First-principles data

bare Ir(111), surface Ir atom (bonded to 9 Ir, and to N of the adsorbate; 0.1 Å above the adsorbate-free surface's top heavy atom; one of 2 alike) beside intact adsorbed SiMe2(NMe2)2, coverage 0.98 per nm²; r²SCAN on r²SCAN+rVV10 geometries; Bader atomic charge q(Ir) in the electronic ground state 0.07 e; q_Bader(Ir) with the core hole (hole charge included) -0.09 e
one Ir atom on free-standing monolayer 1H-WSe2 with two Se vacancies, one in each face and as close as they can be, where it lands; r²SCAN+rVV10; Bader charge of Ir -0.51 e; Hirshfeld moment on Ir 0.77 μB; N↑ − N↓ 1 μB; shortest Ir-W distance 2.52 angstrom
additional iridium atom in the amorphous W4N matrix, relaxed from the largest voids, mean over sites; r2SCAN (remark: a learned potential made the glass); q_Bader(Ir) at the energy minimum -1.20 e; Bader volume of Ir at its equilibrium site 18.5 Å^3; magnetic moment of Ir at its equilibrium site 0.0 μB; nearest-neighbour distance from Ir at its equilibrium position 2.38 angstrom
one Ir atom on free-standing monolayer h-BN with a 21.8° tilt boundary of pentagons and heptagons, with B-B bonds, where it lands from below; r²SCAN+rVV10; Bader charge of Ir -0.73 e; Hirshfeld moment on Ir 0.94 μB; N↑ − N↓ 1 μB; shortest Ir-B distance 1.97 angstrom